Computed values

Within TASK, CO2 [P42/mnm] (at 2 GPa) is found to have a theoretical energy band gap of 8.94 eV. Within SCAN, MgAl2Se2Te2 [No. 5] is found to have a theoretical energy band gap of 2.39 eV. Within r²SCAN, Ag8Co [I4/mmm] (remark: not the ground state) is found to have a theoretical energy band gap of 0.00 eV. Within vdW-DF3-opt1, the zirconium tungsten germanide Zr2WGe2 [No. 127] is found to have a theoretical energy band gap of 0.00 eV.